Calculated properties

r2SCAN+rVV10 run on Tl3PS4 [Pnma] finished: maximum phonon wavenumber = 552 cm-1, highest Γ-point LO phonon wavenumber = 552 cm-1, average phonon wavenumber = 175 cm-1, Debye temperature from the mean phonon frequency = 335 K, largest frequency gap in the phonon band structure = 137 cm-1, zero-point vibrational energy = 32.5 meV atom⁻¹
DFT (r2SCAN) run on TiW3 [Immm] finished: maximum phonon wavenumber = 303 cm-1, average phonon wavenumber = 181 cm-1, Debye temperature from the mean phonon frequency = 346 K, largest frequency gap in the phonon band structure = 11 cm-1, zero-point vibrational energy = 33.6 meV atom⁻¹, specific heat at constant volume at 298 K = 0.155 kJ/(kg K)
r2SCAN+U run on NaSrFeF6 [P212121] finished: maximum phonon wavenumber = 569 cm-1, highest Γ-point LO phonon wavenumber = 569 cm-1, average phonon wavenumber = 251 cm-1, Debye temperature from the mean phonon frequency = 482 K, largest frequency gap in the phonon band structure = 44 cm-1, zero-point vibrational energy = 46.8 meV atom⁻¹
r2SCAN+rVV10 run on NiMnFeS3 [P21/m] (remark: may be too low, without LO-TO splitting) finished: maximum phonon wavenumber = 385 cm-1
r2SCAN+rVV10 run on half-Heusler NdPdBi (remark: may be too low, without LO-TO splitting) finished: maximum phonon wavenumber = 147 cm-1
DFT (r2SCAN) run on Ti6C5 [C2/m] finished: maximum phonon wavenumber = 725 cm-1, average phonon wavenumber = 431 cm-1, Debye temperature from the mean phonon frequency = 828 K, largest frequency gap in the phonon band structure = 80 cm-1, zero-point vibrational energy = 80.2 meV atom⁻¹, specific heat at constant volume at 298 K = 0.551 kJ/(kg K)
r2SCAN+rVV10 run on lead zirconium oxide [R-3] finished: maximum phonon wavenumber = 660 cm-1, average phonon wavenumber = 294 cm-1, Debye temperature from the mean phonon frequency = 564 K, largest frequency gap in the phonon band structure = 19 cm-1, zero-point vibrational energy = 54.7 meV atom⁻¹, specific heat at constant volume at 298 K = 0.295 kJ/(kg K)
DFT (r2SCAN) run on Mn4Al13Si4 [F-43m] finished: maximum phonon wavenumber = 487 cm-1, average phonon wavenumber = 259 cm-1, Debye temperature from the mean phonon frequency = 497 K, largest frequency gap in the phonon band structure = 50 cm-1, zero-point vibrational energy = 48.2 meV atom⁻¹, specific heat at constant volume at 298 K = 0.666 kJ/(kg K)
DFT (r2SCAN) run on Y2CuB4O10 [P21/c] finished: maximum phonon wavenumber = 1283 cm-1, highest Γ-point LO phonon wavenumber = 1268 cm-1, average phonon wavenumber = 551 cm-1, Debye temperature from the mean phonon frequency = 1057 K, largest frequency gap in the phonon band structure = 0 cm-1, zero-point vibrational energy = 102.5 meV atom⁻¹
DFT (r2SCAN) run on Ca2PtO4 [Cmmm] finished: maximum phonon wavenumber = 608 cm-1, highest Γ-point LO phonon wavenumber = 608 cm-1, average phonon wavenumber = 346 cm-1, Debye temperature from the mean phonon frequency = 663 K, largest frequency gap in the phonon band structure = 0 cm-1, zero-point vibrational energy = 64.3 meV atom⁻¹
DFT (r2SCAN) run on Sr2OsH6 [Fm-3m] finished: maximum phonon wavenumber = 1909 cm-1, average phonon wavenumber = 760 cm-1, Debye temperature from the mean phonon frequency = 1459 K, largest frequency gap in the phonon band structure = 720 cm-1, zero-point vibrational energy = 141.4 meV atom⁻¹, specific heat at constant volume at 298 K = 0.301 kJ/(kg K)
DFT (r2SCAN) run on TmPS [Pnma] (remark: may be too low, without LO-TO splitting) finished: maximum phonon wavenumber = 418 cm-1
r2SCAN+U run on BaVO3 [P1] finished: maximum phonon wavenumber = 727 cm-1, highest Γ-point LO phonon wavenumber = 722 cm-1, average phonon wavenumber = 318 cm-1, Debye temperature from the mean phonon frequency = 610 K, largest frequency gap in the phonon band structure = 11 cm-1, zero-point vibrational energy = 59.2 meV atom⁻¹
r2SCAN+U run on SrFeF5 [C2/c] finished: maximum phonon wavenumber = 654 cm-1, highest Γ-point LO phonon wavenumber = 654 cm-1, average phonon wavenumber = 251 cm-1, Debye temperature from the mean phonon frequency = 482 K, largest frequency gap in the phonon band structure = 0 cm-1, zero-point vibrational energy = 46.7 meV atom⁻¹
r2SCAN+rVV10 run on CuSbTe2 [Pnma] finished: maximum phonon wavenumber = 183 cm-1, average phonon wavenumber = 110 cm-1, Debye temperature from the mean phonon frequency = 210 K, largest frequency gap in the phonon band structure = 0 cm-1, zero-point vibrational energy = 20.4 meV atom⁻¹, specific heat at constant volume at 298 K = 0.220 kJ/(kg K) [measured: CuSbTe2 (phase not stated): Debye temperature 175 K]
DFT (r2SCAN) run on Ba6Sc2Al4O15 [P2/c] finished: maximum phonon wavenumber = 908 cm-1, highest Γ-point LO phonon wavenumber = 907 cm-1, average phonon wavenumber = 335 cm-1, Debye temperature from the mean phonon frequency = 642 K, largest frequency gap in the phonon band structure = 81 cm-1, zero-point vibrational energy = 62.3 meV atom⁻¹